DFT results

| Compound | Symmetry | System | Theory | Remark | CBM depth below vacuum [eV] |
|---|---|---|---|---|---|
| InP4N7 | Pmn21 | (100) surface, ending in P over N, from the bulk band edges | HSE06 | - | 3.1 |
| BiTa3O9 | P21/m | (10-2) surface, ending in 2 O over 2 O and O, from the bulk band edges | r2SCAN | - | 4.5 |
| AgC2N3 | Pnma | (011) surface, ending in CN2 over AgC, from the bulk band edges | r2SCAN+rVV10 | - | 2.6 |
| InAl2N3 | Cmc21 | (110) surface, ending in InAlN over N, from the bulk band edges | r2SCAN | - | 3.1 |
| Sr₃NF₃(210) surface | Pm-3m | terminated by F (out of SrF₂), with SrF (out of Sr₂NF) and SrF₂ beneath, from the bulk band edges | r2SCAN | - | 1.5 |
| Y₂CS(10-14) surface | R-3m | Y-terminated, with CS beneath, from the bulk band edges | r2SCAN | - | 3.5 |
| SmSF(100) surface | P4/nmm | SmSF-terminated, with SmSF beneath, from the bulk band edges | HSE06 | 4f levels left out | 4.0 |
| cobalt arsenic sulfide (CoAsS) | Pca2₁ | (001) surface plane, As-terminated, with Co beneath, from the bulk band edges | r2SCAN | - | 4.5 |
| SrZr₄(AsO₄)₆(10-14) surface | R-3 | O-terminated, with Zr₂O₂ beneath, from the bulk band edges | r2SCAN | - | 2.7 |
| Y₃CuSiS₇(11-20) surface | P6₃ | terminated by Y (out of YS), with Y, S (out of YS) and S beneath, from the bulk band edges | r2SCAN | - | 2.2 |
| Ba2LaCu2TaO8 | P4/mmm | (103) surface, ending in half a plane of O over O, from the bulk band edges | r2SCAN | - | 4.8 |
| Bi₂TeO₆(110) surface | Cmce | O-terminated, with Bi beneath, from the bulk band edges | HSE06 | - | 4.8 |